Compound, Symmetry, Case, Theory, Result
WZ aluminum arsenide, -, "+3.6% equibiaxial strain in (10-10), other strain components zero", PET-OMat-S (machine-learned potential), "energy relative to the unstrained cell 29.30 meV/atom; mean in-plane stress, positive in tension 5.022 GPa"
buetschliite (K2CaC2O6), -, (0001) plane strained biaxially by +3%, r2SCAN, "energy relative to the unstrained cell 9.258 meV/atom; mean in-plane stress, positive in tension 3.618 GPa"
TiMoS4, "P-6m2, no. 187", (0001) plane strained biaxially by +3%, r²SCAN+D3(BJ), "energy relative to the unstrained cell 24.14 meV/atom; mean in-plane stress, positive in tension 6.869 GPa"
silica (SiO2), "Pccn, no. 56", (100) plane strained biaxially by -0.8%, Tersoff (force field), "energy relative to the unstrained cell 0.751 meV/atom; mean in-plane stress, positive in tension -0.991 GPa"
Ge7SeTe6, R3, "-3.6% biaxial strain in the (0001) plane, other dimensions held", PBEsol, "energy relative to the unstrained cell 27.32 meV/atom; mean in-plane stress, positive in tension -4.887 GPa"
zinc-blende cadmium telluride, -, "+1% equibiaxial strain in (110), other strain components zero", PBE, "energy relative to the unstrained cell 1.890 meV/atom; mean in-plane stress, positive in tension 0.813 GPa"
In2Ga2AlAs5, R3m, +3.6% shear strain between [11-20] and [1-100], PBEsol, energy relative to the unstrained cell 3.623 meV/atom; shear stress 1.305 GPa
In2GaAs3, Imm2, +2.25% shear strain between [001] and [100], PBE, energy relative to the unstrained cell 1.583 meV/atom; shear stress 0.828 GPa
GaAl2Sb3, "Imm2, no. 44", under uniaxial strain of +2% in the [010] direction, MACE-MPA-0 (machine-learned potential), "energy relative to the unstrained cell 2.495 meV/atom; uniaxial stress, positive in tension 1.331 GPa"
Sr2FeNiO6, "P4/mmm, no. 123", "+1.12% shear, axes [001] and [100]", MACE-MPA-0 (machine-learned potential), energy relative to the unstrained cell 0.369 meV/atom; shear stress 0.881 GPa
Mg3Cd3S5Se, P3m1, +6.75% shear strain between [1-100] and [11-20], SevenNet-l3i5 (machine-learned potential), energy relative to the unstrained cell 5.799 meV/atom; shear stress 1.103 GPa
HgZnSeTe, "R3m, no. 160", (10-10) plane strained biaxially by -1%, PET-MAD-S 1.6 (machine-learned potential), "energy relative to the unstrained cell 1.354 meV/atom; mean in-plane stress, positive in tension -0.766 GPa"
h-boron nitride, "P63/mmc, no. 194", (0001) plane strained biaxially by -2%, LDA, "energy relative to the unstrained cell 26.60 meV/atom; mean in-plane stress, positive in tension -26.09 GPa"
CrMnV2O8, "C2/m, no. 12", (001) plane strained biaxially by -1%, MACE-MPA-0 (machine-learned potential), "energy relative to the unstrained cell 1.486 meV/atom; mean in-plane stress, positive in tension -1.870 GPa"
wurtzite AlP, P63mc, "+3% uniaxial strain along [11-20], other dimensions held", LDA, "energy relative to the unstrained cell 8.557 meV/atom; uniaxial stress, positive in tension 4.471 GPa"
W2MoGeSi5, "Fmm2, no. 42", (001) plane strained biaxially by +0.8%, PET-OMAD-S (machine-learned potential), "energy relative to the unstrained cell 2.267 meV/atom; mean in-plane stress, positive in tension 3.407 GPa"
Ga3NO3, "P63/m, no. 176", "+2.4% equibiaxial strain in (10-10), other strain components zero", PET-MAD-S 1.6 (machine-learned potential), "energy relative to the unstrained cell 15.06 meV/atom; mean in-plane stress, positive in tension 7.400 GPa"
ordered Hf0.5Zr0.5Se2, "C2/m, no. 12", "+1.5% equibiaxial strain in (100), other strain components zero", rev-vdW-DF2, "energy relative to the unstrained cell 4.851 meV/atom; mean in-plane stress, positive in tension 1.972 GPa"
Cd3Zn3S4Se2, "P3m1, no. 156", (0001) plane strained biaxially by -2%, Stillinger-Weber (force field), "energy relative to the unstrained cell 8.167 meV/atom; mean in-plane stress, positive in tension -2.860 GPa"
MnRhNiSn, "F-43m, no. 216", (111) plane strained biaxially by +3%, PET-OMat-S (machine-learned potential), "energy relative to the unstrained cell 22.46 meV/atom; mean in-plane stress, positive in tension 7.802 GPa"
LaSc2RuO6, "R3, no. 146", "+2.25% shear, axes [0001] and [1-100]", PET-OMat-S (machine-learned potential), energy relative to the unstrained cell 1.018 meV/atom; shear stress 1.068 GPa
nickel disilicide (NiSi2), "Fm-3m, no. 225", under uniaxial strain of -0.75% in the [110] direction, GFN1-xTB (tight binding), "energy relative to the unstrained cell -1.048 meV/atom; uniaxial stress, positive in tension 1.070 GPa"
Ni3Ag3Sn2, "Pm, no. 6", "+3.6% equibiaxial strain in (001), other strain components zero", PET-OMat-S (machine-learned potential), "energy relative to the unstrained cell 25.05 meV/atom; mean in-plane stress, positive in tension 6.143 GPa"
HfTiS2Se2, -, "two-dimensional crystal, uniaxial ε = +1.5% along the shortest lattice translation", PET-OMAD-S (machine-learned potential), "energy relative to the unstrained cell 1.643 meV/atom; uniaxial stress, positive in tension 0.961 N/m"
Mn2CoO3, "Immm, no. 71", (001) plane strained biaxially by -2.4%, rigid-ion Morse (force field), "energy relative to the unstrained cell 10.77 meV/atom; mean in-plane stress, positive in tension -7.065 GPa"
ordered AgCl0.5Br0.5, "R-3m, no. 166", "+3% equibiaxial strain in (0001), other strain components zero", PBE, "energy relative to the unstrained cell 9.988 meV/atom; mean in-plane stress, positive in tension 2.224 GPa"
Li2SrNb2O7, I4/mmm, "+2% biaxial strain in the (001) plane, other dimensions held", PET-OMat-S (machine-learned potential), "energy relative to the unstrained cell 11.30 meV/atom; mean in-plane stress, positive in tension 6.979 GPa"
BaSrHf2O6, "Amm2, no. 38", (001) plane strained biaxially by +2%, SevenNet-0 (machine-learned potential), "energy relative to the unstrained cell 11.07 meV/atom; mean in-plane stress, positive in tension 5.933 GPa"
W3Mo, P2/m, -0.8% biaxial strain in the (100) plane, PET-OMAD-S (machine-learned potential), "energy relative to the unstrained cell 2.809 meV/atom; mean in-plane stress, positive in tension -3.601 GPa"
Li2TaNbO6, "I4mm, no. 107", "+1.5% equibiaxial strain in (001), other strain components zero", PET-OMat-S+D3(BJ) (machine-learned potential), "energy relative to the unstrained cell 5.523 meV/atom; mean in-plane stress, positive in tension 4.658 GPa"
SnGe2Si3N8, "Pm, no. 6", "under uniaxial strain of +2% in the [001] direction, other dimensions fixed", PBE, "energy relative to the unstrained cell 4.374 meV/atom; uniaxial stress, positive in tension 5.758 GPa"
GaAlNP, "P3m1, no. 156", "under uniaxial strain of +3% in the [0001] direction, other dimensions fixed", PBEsol, "energy relative to the unstrained cell 10.23 meV/atom; uniaxial stress, positive in tension 7.201 GPa"